First-principles data

| Crystal | Symmetry | Functional | Lowest photon energy with direct absorption coefficient α$_{dir}$ ≥ 1 μm⁻¹ [eV] | Theoretical absorption threshold measured from the band-gap energy [eV] | Lowest photon energy with direct absorption coefficient α$_{dir}$ ≥ 10 μm⁻¹ [eV] | Absorption coefficient at 589 nm from direct transitions [per μm] | Ideal solar cell efficiency for a 0.5 μm thick absorber with direct absorption only [%] |
|---|---|---|---|---|---|---|---|
| ZnCm$_6$Si$_2$S$_{14}$ | P3 | r2SCAN shifted to the HSE06 gap | 3.13 | 0.16 | 3.46 | 0.00 | 3.2 |
| TiSrSi$_2$O$_7$ | Cmcm | r2SCAN shifted to the HSE06 gap | 6.01 | 0.26 | 6.44 | 0.00 | 0.0 |
| SnSO$_4$ (stannous sulfate) | Pnma | r2SCAN+rVV10 shifted to the HSE06 gap | 5.51 | 0.24 | 5.83 | 0.00 | 0.0 |
| PbTl$_2$RbBr$_5$ | Immm | r2SCAN+rVV10 shifted to the HSE06 gap | 3.10 | 0.02 | 3.41 | 0.00 | 3.4 |
| RaSiO3 | P212121 | r2SCAN shifted to the HSE06 gap | 6.45 | 0.69 | 7.26 | 0.00 | 0.0 |
| HgCs$_4$P$_2$S$_8$ | P-1 | r2SCAN+rVV10 shifted to the HSE06 gap | 3.45 | 0.15 | 3.96 | 0.00 | 1.6 |
| C$_{10}$H$_{10}$N$_2$O$_7$S$_2$Zn$_2$ | C2/c | r2SCAN+rVV10 shifted to the HSE06 gap | 3.58 | 0.25 | 4.59 | 0.00 | 0.8 |
| SbB2O4F | P32 | r2SCAN shifted to the HSE06 gap | 5.72 | 0.05 | 5.88 | 0.00 | 0.0 |
| AuRbCsI | R3m | r2SCAN+rVV10 shifted to the HSE06 gap | 3.64 | 0.22 | 3.69 | 0.00 | 0.7 |
| SnTl$_3$Na$_3$Cl$_8$ | R-3m | r2SCAN+rVV10 shifted to the HSE06 gap | 3.93 | 0.78 | 4.62 | 0.00 | 0.1 |
| CaScO$_5$As | C2/c | r2SCAN shifted to the HSE06 gap | 5.07 | 0.22 | 6.32 | 0.00 | 0.0 |
| AlInF$_4$ | P4/mmm | r2SCAN shifted to the HSE06 gap | 4.14 | 0.22 | 4.20 | 0.00 | 0.0 |
| C$_{20}$H$_{20}$N$_4$ | P-1 | r2SCAN+rVV10 shifted to the HSE06 gap | 3.93 | 0.07 | 5.18 | 0.00 | 0.1 |
| Hf$_2$La$_3$O$_4$N$_3$ | Imm2 | r2SCAN shifted to the HSE06 gap | 2.93 | 0.06 | 3.74 | 0.00 | 5.0 |
| thortveitite-type cadmium pyroarsenate | C2/m | r2SCAN shifted to the HSE06 gap | 4.28 | 0.58 | 5.47 | 0.00 | 0.0 |
| TiCs$_3$F$_6$ | Immm | r2SCAN+U shifted to the HSE06 gap | 5.67 | 2.47 | 8.42 | 0.00 | 0.2 |
| PbHg2Cl6 | P-1 | r2SCAN+rVV10 shifted to the HSE06 gap | 3.87 | 0.30 | 4.28 | 0.00 | 0.1 |
| C8H6Cl2CuN2 | C2/m | r2SCAN+rVV10 shifted to the HSE06 gap | 2.89 | 0.10 | 2.91 | 0.00 | 3.7 |
| MnZnSi$_2$O$_6$ | C2/c | r2SCAN+U shifted to the HSE06 gap | 5.45 | 1.45 | 7.04 | 0.00 | 0.0 |
| LiLa2HO3 | Immm | r2SCAN shifted to the HSE06 gap | 4.03 | 0.90 | 5.17 | 0.00 | 0.0 |
| Y$_2$AgKF$_8$ | Pmmm | r2SCAN shifted to the HSE06 gap | 6.74 | 1.23 | 8.18 | 0.00 | 0.0 |
| ScTlCl$_4$ | P2/c | r2SCAN+rVV10 shifted to the HSE06 gap | 4.57 | 0.12 | 4.89 | 0.00 | 0.0 |
| UGaCl$_5$ | C2/c | r2SCAN+U shifted to the HSE06 gap | 3.39 | 0.44 | 3.99 | 0.00 | 2.5 |
| XeF3 | P21/c | r2SCAN+rVV10 shifted to the HSE06 gap | 4.83 | 0.15 | 6.16 | 0.00 | 0.0 |
| Be$_2$TlCsF$_8$ | C2/m | r2SCAN shifted to the HSE06 gap | 5.48 | 0.12 | 6.10 | 0.00 | 0.0 |
| ULiRbBr$_5$ | C2/c | r2SCAN+U shifted to the HSE06 gap | 3.04 | 0.03 | 3.19 | 0.00 | 4.0 |
| MoGaO$_4$F | P4/nmm | r2SCAN shifted to the HSE06 gap | 4.98 | 0.51 | 5.25 | 0.00 | 0.0 |
| C$_9$H$_{11}$N$_3$O$_4$ | P2$_1$ | r2SCAN+rVV10 shifted to the HSE06 gap | 3.25 | 0.38 | 4.08 | 0.00 | 1.0 |
| C7H13EuN2O12 | P-1, triclinic | r2SCAN+rVV10 shifted to the HSE06 gap | 2.96 | 0.00 | 5.79 | 0.00 | 4.5 |
| Pd$_3$Ba$_4$O$_9$ | P1 | r2SCAN shifted to the HSE06 gap | 3.17 | 0.16 | 3.55 | 0.00 | 2.8 |
| Pa$_2$CrTlO$_8$ | Cmmm | r2SCAN shifted to the HSE06 gap | 3.48 | 0.48 | 4.84 | 0.00 | 1.4 |
| NaHAt | P-1 | r2SCAN+rVV10 shifted to the HSE06 gap | 4.16 | 0.03 | 4.67 | 0.00 | 0.0 |